formula  symmetry  functional  result
Sc₃Cu₄Sn₂Si₂  Immm  DFT-r2SCAN  average Bader charge of Sc 1.53 e; average Bader charge of Cu -0.32 e; average Bader charge of Sn -1.07 e; average Bader charge of Si -0.57 e
Sr₂InSn₄  P2₁/m  DFT-r2SCAN  average Bader charge of Sr 1.36 e; average Bader charge of In -0.19 e; average Bader charge of Sn -0.64 e
Y₂GaSi  P2₁/m  DFT-r2SCAN  average Bader charge of Y 1.54 e; average Bader charge of Ga -1.37 e; average Bader charge of Si -1.72 e
Na₂HgTe₂  Ibam  r²SCAN+rVV10  average Bader charge of Na 0.85 e; average Bader charge of Hg 0.04 e; average Bader charge of Te -0.87 e